DFT results

CeIrGe (I4_1md) by r²SCAN → crystallographic density Dx 10.35 g/cm^3, decomposition energy ΔEd (compound minus competing phases) 46 meV atom⁻¹, atomization energy per atom 5.88 eV atom⁻¹, DOS(EF) 1.24 per eV per atom
VWCl5 (C2/m) by r²SCAN+U+rVV10 → crystallographic density Dx 4.26 g/cm^3, decomposition energy ΔEd (compound minus competing phases) 21 meV atom⁻¹